Compound & Space group & Case & lab value & Theory & Remark & Result \\
\hline
Ti3BiTe & P4/nmm & - & - & r²SCAN & - & theoretical density 6.46 g/cm³; E$_{hull}$ (compound itself excluded from the hull) 129 meV/atom; cohesive energy per atom 4.08 eV/atom; DOS at the Fermi level 0.68 per eV per atom \\
Dy4SnTe3 & I4/mmm & - & - & r²SCAN & - & volume 29 A^3/atom \\
Y$_2$CH$_2$ & P$\bar{3}$m1 & - & - & r²SCAN+rVV10 & - & formation energy per atom -0.7 eV/atom \\
B2 IrAl & Pm-3m & (110) surface, slab: large & - & RPBE & - & ΔE_O (RPBE) 0.04 eV \\
In$_2$TeS$_2$ & I4$_1$md & (103) face & - & r²SCAN+rVV10 & - & surface energy 0.6 J m⁻² \\
barium tetragermanate & C2 & - & BaGe4O9 (hexagonal): density = 5.09 g/cm³ & r²SCAN & - & theoretical density 5.20 g/cm³; cohesive energy per atom 5.15 eV/atom \\
Ge$_3$As$_2$Te$_6$ & R$\bar{3}$m & no spin & Ge3As2Te6 (trigonal, R-3m): density = 6.29 g/cm³ (X-ray density) & r²SCAN+rVV10 & - & theoretical density 6.24 g/cm³; cohesive energy per atom 3.05 eV/atom; DOS at the Fermi level 0.048 per eV per atom \\
Mn$_2$Ge$_3$O$_8$ & C2/m & - & - & r²SCAN & - & formation energy per atom -1.9 eV/atom \\
Ba$_7$Ca$_2$Mn$_3$Nb$_2$O$_{20}$ & R$\bar{3}$m & - & - & r²SCAN+U & - & volume 15 A^3/atom \\
Sr7CaZr8(BO3)16 & R-3 & - & - & r²SCAN0 & - & theoretical bandgap 7.7 eV \\
C$_4$H$_6$ON$_2$S$_2$ & P$\bar{1}$ & - & - & r²SCAN+rVV10 & - & formation energy per atom -0.1 eV/atom \\
NiMo$_2$S$_4$ & P$\bar{3}$m1 & (0001) face, no spin & - & r²SCAN+rVV10 & - & workfunction 4.8 eV \\
ScSe2 & C2/m & interstitial H & - & the study of a defect (r²SCAN, against HSE06's band edges) & - & defect formation energy E$_f$ (E$_F$ at midgap, most favorable chemical potentials) 1.29 eV \\
Ca$_5$Ga$_6$O$_{14}$ & Cmc2$_1$ & - & - & HSE & - & theoretical bandgap 4.9 eV \\
Ti$_2$Nb$_3$Mo$_4$ & P$\bar{3}$m1 & (02$\bar{2}$3) face & - & r²SCAN & - & surface energy 2.8 J m⁻² \\
NbGaGe & Fdd2 & - & - & r²SCAN & - & formation energy per atom -0.3 eV/atom \\
InHf4N3 & P63/mmc & neutral In vacancy & - & r²SCAN & - & vacancy-induced change in total magnetic moment 0.00 μ_B \\
Zr$_3$TlS & Cmcm & - & - & r²SCAN & - & magnetic moment per atom 0.0 Bohr magnetons per atom \\
TlBrF & P4/mbm & - & - & HSE06+D3 & - & magnetic moment per atom 0.0 Bohr magnetons per atom \\
ScZr$_2$Sn & Cmcm & (041) face & - & r²SCAN & - & workfunction 3.9 eV \\
BaAg$_3$Si & P4/nmm & - & - & r²SCAN & - & volume 23 A^3/atom \\
TiMoN$_2$ & P$\bar{6}$m2 & - & - & HSE & the magnetic order is undecided & maximum local moment m$_{max}$ 0.16 μ_B; μ$_{0M}$ 0.10 T; energy gain of the FM state over the most stable alternative spin configuration 7.4 meV per magnetic atom \\
Cd2P2O7 & C2/c & - & - & DD-r²SCANH with spin-orbit coupling & - & DD-r2SCANH minimum direct gap minus fundamental gap 0.29 eV \\
Pd$_5$S$_2$ & C2/c & (100) face & - & r²SCAN & - & hydrogen adsorption energy calculated with the r²SCAN functional -0.29 eV; r2SCAN E$_{ad}$(CO) -0.967 eV; atomic hydrogen adsorption energy minus CO adsorption energy from the r²SCAN meta-GGA 0.68 eV \\